{"compound": "AuInBi", "space_group": "P3m1", "system": "Ga dopant on an In site (Ga_In) (site 1 of 3), 1 in 12", "method": "r2SCAN meta-GGA", "density of states within about 0.4 eV of the Fermi energy [states/eV per atom]": 0.384}
{"compound": "CuFeSb", "space_group": "R-3m", "system": "Li dopant on a Cu site (Li_Cu) (6-fold site), 1 in 8", "method": "DFT-LDA", "remark": "doubtful: it includes the strain energy of another functional's geometry", "substitution energy E_sub [eV]": -0.4}
{"compound": "(0001)-oriented ZrTi6Ge4 surface", "space_group": "R-3m", "system": "21.1 Å film", "method": "r2SCAN+SOC", "electron work function [eV]": 4.7}
{"compound": "CaY2Se4", "space_group": "P2/m", "system": "Te dopant on a Se site (Te_Se) (5-fold site), 1 in 16", "method": "r2SCAN meta-GGA", "substitution energy E_sub [eV]": 1.0}